Compound & Symmetry & System & Method & Remark & Result \\
\hline
reaction SiH$_2$Cl$_2$* → SiH$_2$Cl* + Cl* on Si-terminated tetragonal WSi$_2$(112) precovered with 4.8 CH$_3$ per nm² & - & supercell area of 1.24 nm² & optB88-vdW//rev-vdW-DF2 & the same calculation in rev-vdW-DF2 missed its lab check on clean surfaces' barriers; the surface itself rearranges; the layer rearranges into a higher form than its reference, and a lower one may exist; the barrier may be too high, as the path starts above the reactants' lowest state & reverse barrier height, E$_b$,rev, from products at infinite separation on the surface 1.14 eV \\
amorphous Ga2O3 & - & Ga atom (neighbours O at 1.77, 1.84, 1.89 and 1.93 Å; nearest metal Ga at 3.11 Å; 2.41 Å from the defect) at interstitial H (charge +1; as a hydroxyl; nearest metals Ga at 2.4 Å, Ga at 2.5 Å, Ga at 2.7 Å, Ga at 3.0 Å and Ga at 3.5 Å) & LAK on r2SCAN geometries & such values missed their lab check; a learned potential made the glass; includes a lasting rearrangement of the glass & ⁷¹Ga quadrupole coupling constant (C_Q) -24.2 MHz; η (EFG) 0.77 \\
three-step thermal ALD of Ru on Ru(10-11) using (ethylbenzene)(1,3-cyclohexadiene)Ru, then O$_2$, then H$_2$ & - & doses: 10 Pa for 2 s then 100 Pa for 10 s then 100 Pa for 10 s, with 5 s purges, PhEt: ethylbenzene, chd: 1,3-cyclohexadiene & a mean-field microkinetic model on rev-vdW-DF2 (worse than guessing on published processes) & this model missed its lab check; the model has no sink for the precursor's carbon, so any that stays limits growth; saturation is unsure, as dense layers rebuild the surface; rests on which adsorbates are assumed to crowd each other; the precursor may go on decomposing, so the real window may end far lower; the film may be impure & ALD window lower temperature limit, 50–400 °C scan 125 °C \\
cubic rhodium aluminide (RhAl) & Pm-3m, No. 221 & Ru diffusion by exchange with a vacancy, starting from Ru_Al + V_Al, lowest-energy pair with Ru moved to the Rh site & PBEsol on r2SCAN geometries & not checked against measurements; the host rearranges differently round the pair and the lone vacancy & binding energy of the solute–vacancy pair (positive values mean binding) 0.44 eV \\
3-atom Mn cluster on CH$_3$-terminated Si(111), with one CH$_3$ per top-layer Si atom & - & no reaction with the surface & DFT-PBEsol & the same calculation in r2SCAN+rVV10 missed its lab check; may include a change of the surface itself; rests on an intact structure that is metastable against reacting with the surface; the heaped form may be barely stable, or a saddle & heaped or upright form energy, taken relative to the flat-lying form 0.12 eV \\
splitting of CH$_3$NH$_2$* into co-products CH$_3$* and NH$_2$* on the (111) face of platinum & - & - & harmonic transition-state theory on r2SCAN+rVV10//rev-vdW-DF2 & the same calculation in rev-vdW-DF2 missed its lab check on barriers & log10 k$_f$(200 °C) in s⁻¹ -10.3; log10 k$_f$(300 °C) in s⁻¹ -6.3; log10 k$_f$(400 °C) in s⁻¹ -3.4; log10 of the site-normalized backward rate constant in s⁻¹ at unit coverages, 300 °C -4.8; log10 of the reaction probability per gas-surface collision at 300 °C -9.4 \\
HiPr-amd adsorbed on Al-terminated NiAl(100) & - & HiPr-amd: N,N'-diisopropylacetamidine & r2SCAN+rVV10//rev-vdW-DF2 & the same calculation in rev-vdW-DF2 missed its lab check & ΔE$_{ads}$ (negative for stable adsorption) -3.03 eV; ΔE$_f$ (vs. CH$_4$(g), NH$_3$(g), H$_2$(g)) 4.58 eV \\
baddeleyite (zirconia) & - & $\mathrm{Mn_{Zr}}$, charge +1, spin 2, about C1 symmetry, nucleus: O with 1 Mn at 1.89 Å and 3 Zr at 2.19 to 2.32 Å, 1.89 Å from the atom with the most spin & DFT-HSE06 & - & ¹⁷O principal hyperfine coupling constant (smallest in magnitude) -0.63 MHz; intermediate-magnitude principal value of the ¹⁷O hyperfine tensor -0.97 MHz; largest-magnitude principal value of the ¹⁷O hyperfine tensor 9.02 MHz; core-polarization contribution to the ¹⁷O isotropic hyperfine coupling constant -1.21 MHz \\
an O vacancy near the interface of amorphous Al2O3 on β-Ga2O3(-201) & - & 3.3 Å into the β-Ga2O3 from interface 1, at a site bonded to 3 Ga, Fermi level at the VBM of β-Ga2O3, against O2 molecules & DFT-HSE06 & one site in one model; not checked against measurements & ΔH$_f$ (q = +2) -1.41 eV; ΔH$_f$ (q = +1) 1.85 eV; ΔH$_f$ (q = 0) 4.71 eV \\
gas-phase ion-pair formation e⁻ + Te(NEtMe)2 → Te(NEtMe)⁻ + NEtMe⁺ (rearranged) + e⁻ & - & - & PBE0-D3(BJ)//ωB97X-D3(BJ) & not checked against measurements & thermochemical threshold at 0 K 5.34 eV \\
polar orthorhombic (Pca21) ZrO$_2$ with Ge on 6.25% of the cation sites and Sn on 6.25% of the cation sites & - & zero stress, single Zr$_{28}$Ge$_2$Sn$_2$O$_{64}$ SQS, single domain, axis 1 ∥ long axis, axis 3 ∥ P (fluorite reference) & r2SCAN+rVV10 & not checked against measurements & stress-form piezoelectric constant (e33) -2.71 C m⁻²; stress-form piezoelectric constant (e31) -3.51 C m⁻²; stress-form piezoelectric constant (e32) -2.83 C m⁻²; stress-form piezoelectric constant (e15) -0.48 C m⁻²; stress-form piezoelectric constant (e24) 0.89 C m⁻² \\
a rearranged form of hydroxylated tetragonal SrTiO3(001), SrO-ended, with OH that bridge two Sr and lattice OH, after adsorbing 6.6 HCl per nm² & - & 1.21 nm² cell & HSE06//r2SCAN+rVV10 & a rebuilt layer, which a real surface needn't reach & energy of the highest occupied electronic state in the slab's upper half, with the vacuum level at zero -7.46 eV; conduction band edge of the slab's upper half on the absolute (vacuum) scale -3.84 eV \\